formula  symmetry  case  method  substitution energy [eV]
Co9NbTiW  No. 38  Al_Co (next to 8 Co, 2 Nb and 2 W), 1 in 18  DFT-r2SCAN  -0.62
La2O6SrZr  No. 146  Ti_Zr, 1 in 4  r2SCAN+D3(BJ)-ATM  1.21